Simulation summary

Task: estimate the rev-vdW-DF2 result for an ordered monolayer of the carboxylic acid C8H8O2 (R-COOH → RCOO* + ½ H2, R = benzyl) on bare W(110) (4.72 molecules per nm², 2 per cell) (remark: not checked against measurements).
Answer: substrate work function before coating 5.07 eV

Task: estimate the optB88-vdW on rev-vdW-DF2 geometries result for an ordered monolayer of the carboxylic acid C5H10O2 (R-COOH → RCOO* + ½ H2, R = butyl) on bare TiC(100) (5.36 molecules per nm², 1 per cell) (remark: not checked against measurements; noisy by about 0.05 eV).
Answer: substrate work function before coating 4.69 eV

Q: What does optB88-vdW on rev-vdW-DF2 geometries give for an ordered monolayer of the carboxylic acid C8H8O2 (R-COOH → RCOO* + ½ H2, R = benzyl) on clean Ta(110) (coverage 5.21 molecules nm⁻², 2 per surface cell) (remark: not checked against measurements; noisy by about 0.05 eV)?
A: The substrate work function before coating is 4.99 eV.

Q: What does r2SCAN+rVV10 on rev-vdW-DF2 geometries give for an ordered monolayer of the carboxylic acid C9H18O2 (R-COOH → RCOO* + ½ H2, R = octyl) on clean Ti(0001) (coverage 4.49 molecules nm⁻², 1 per surface cell) (remark: not checked against measurements; r2SCAN+rVV10's magnetism here may be an artefact)?
A: The substrate work function before coating is 4.62 eV.

Q: What does BEEF-vdW on rev-vdW-DF2 geometries give for an ordered monolayer of the phosphonic acid C6H7O3P (R-PO(OH)2 → RPO3* + H2, R = phenyl) on adsorbate-free NiAl(110) (coverage 3.46 molecules nm⁻², 2 per surface cell) (remark: not checked against measurements)?
A: The substrate work function before coating is 4.91 eV.

Q: What does r2SCAN+rVV10 on rev-vdW-DF2 geometries give for an ordered monolayer of the alkyne C14H26 (R-C≡CH → RCC* + ½ H2, R = dodecyl) on clean Al(111) (coverage 3.63 molecules nm⁻², 1 per surface cell) (remark: not checked against measurements)?
A: The substrate work function before coating is 4.17 eV.

Q: What does r2SCAN+rVV10 on rev-vdW-DF2 geometries give for an ordered monolayer of the amine C4H11N (R-NH2 → RNH2*, R = butyl) on clean Cu(110) (coverage 5.58 molecules nm⁻², 1 per surface cell) (remark: not checked against measurements)?
A: The substrate work function before coating is 4.55 eV.

Task: estimate the BEEF-vdW on rev-vdW-DF2 geometries result for an ordered monolayer of the carboxylic acid C13H26O2 (R-COOH → RCOO* + ½ H2, R = dodecyl) on clean Ir(111) (coverage 5.24 molecules nm⁻², 1 per surface cell) (remark: not checked against measurements).
Answer: substrate work function before coating 5.72 eV

Q: What does rev-vdW-DF2 give for an ordered monolayer of the thiol C10H5F17S (R-SH → RS* + ½ H2, R = 1H,1H,2H,2H-perfluorodecyl) on bare (0001) surface of θ-TaN ending in an Ta layer (coverage 2.69 molecules nm⁻², 1 per surface cell) (remark: not checked against measurements)?
A: The substrate work function before coating is 5.29 eV.

Task: estimate the optB88-vdW on rev-vdW-DF2 geometries result for an ordered monolayer of the phosphonic acid C6H7O3P (R-PO(OH)2 → RPO3* + H2, R = phenyl) on clean Ni(111) (coverage 3.21 molecules nm⁻², 1 per surface cell) (remark: not checked against measurements; noisy by about 0.05 eV).
Answer: substrate work function before coating 5.38 eV

Q: What does rev-vdW-DF2 give for an ordered monolayer of the thiol C11H25NS (R-SH → RS* + ½ H2, R = 11-aminoundecyl) on clean Ag(111) (coverage 3.97 molecules nm⁻², 2 per surface cell) (remark: not checked against measurements)?
A: The substrate work function before coating is 4.80 eV.